DFT results

AM05 gives TlGaSeTe [No. 127] a mh* (harmonic average over directions) of 0.442 m_e.